First-principles data

Crystal	Symmetry	System	Functional	Calculated Eg [eV]
monoclinic InGa2S4	Pm	-	rev-vdW-DF2	0.00
C32H22O2	P21/c	at 2 GPa	r2SCAN+D3(BJ)	1.57
rhombohedral Fe2Co5	R-3m	in the Ru2Co5 lattice	PBEsol	0.00
PbMg2S3	P3m1	-	r2SCAN	1.72
orthorhombic V4Ru8Ga3Si	Pmmm	-1% [010] uniaxial strain	r2SCAN	0.00
rhombohedral LaF2I	R-3m	-	DD-r2SCANH	5.79
KAlTe2	P42/m	+3% biaxial strain in the (001) plane	evGW0@PBEsol	3.80
Pb5GeO8	P-1	+1% biaxial strain in the (001) plane	vdW-DF-cx	2.14